DFT results

## MoS8W3 in P-6m2, sulfur-site vacancy (V_S), Wyck. 2h, x/a = 1/3, y/b = 2/3, z/c = 0.44
DD-RSH-CAM results
trap level Et − Ev (0/-1): 0.98 eV
trap depth Ec − Et (0/-1): 0.41 eV

## zinc-blende GaSb in F-43m, Mn on Ga's site
r2SCAN+rVV10 with HSE06 band edges results
number of unpaired electrons (q = 0): 4
number of unpaired electrons (q = -1): 5

## CuOSbSe2Sr in P21/m, oxygen-site fluorine (F_O)
r2SCAN with HSE06 band edges results
free-to-bound emission linewidth at room temperature (hole capture in charge state 0): 0.34 eV

## Sc0.375Y0.625VO4 in I41/amd, random solid solution
r2SCAN meta-GGA results
avg. NN spacing (Sc–O): 2.27 angstrom
avg. NN spacing (Y–O): 2.35 angstrom

## MgNa4O6Te in C2, sodium-site vacancy (V_Na), 2a position with (x, y, z) = (0, 0, 0)
r2SCAN with HSE06 band edges results
remark: further charges may be stable
E_ZPL (electron capture, initial charge 0): 2.92 eV
relaxation energy for electron capture in charge state 0: 1.43 eV
average phonon energy for electron capture in charge state 0: 60 meV
lower bound on the Huang–Rhys factor S for electron capture in charge state 0: 23.9
classical electron capture barrier ΔEb (initial charge 0): 0.38 eV
peak photon energy emitted if electron capture by the 0 charge state is radiative: 1.48 eV

## monoclinic O2Zr in P21/c, hydrogen interstitial defect (H_i)
r2SCAN meta-GGA results
trap level Et − Ev (+1/-1): 3.23 eV

## B3Ca5FO9 in Cm, calcium-site erbium (Er_Ca), on the 4b lattice site at 0.11, 0.38, 0.29
r2SCAN with HSE06 band edges results
number of unpaired electrons outside 4f shells in charge state +1: 0.00
number of unpaired electrons outside 4f shells in charge state 0: 1
number of unpaired electrons outside 4f shells in charge state -1: 0.00

## α-quartz O2Si in P3221, boron–nitrogen defect pair (B_Si–N_O)
HSE06 hybrid DFT results
remark: B_Si–N_O(+3) may not be converged; the host may rearrange around B_Si–N_O(+3)
binding energy (p-type limit, EF = Ev, energy released on pairing): 2.90 eV

## Bi2DyIO4 in P4/mmm, iodine-site tellurium (Te_I)
r2SCAN with HSE06 band edges results
E_ZPL (electron capture, initial charge 0): 0.99 eV
relaxation energy for electron capture in charge state 0: 0.43 eV
average phonon energy for electron capture in charge state 0: 25 meV
lower bound on the Huang–Rhys factor S for electron capture in charge state 0: 17.0
classical electron capture barrier ΔEb (initial charge 0): 0.19 eV
peak photon energy emitted if electron capture by the 0 charge state is radiative: 0.56 eV

## Li8N2Te in I41md, nitrogen-site silicon (Si_N)
r2SCAN with HSE06 band edges results
remark: further charges may be stable
trap level Et − Ev (+3/0): 1.07 eV
trap depth Ec − Et (+3/0): 2.31 eV
trap level Et − Ev (0/-1): 2.00 eV
trap depth Ec − Et (0/-1): 1.39 eV

## GeInSe in R-3m, selenium-site chlorine (Cl_Se), in the growth regime where the defect forms most readily
r2SCAN+rVV10 with HSE06 band edges results
defect formation enthalpy with the Fermi energy at midgap: 0.64 eV

## (101)-oriented Ag2HgS4Si surface in I-42m, half a layer of Hg termination above S, from the bulk band edges
HSE06 hybrid DFT results
electron affinity (EA): 4.46 eV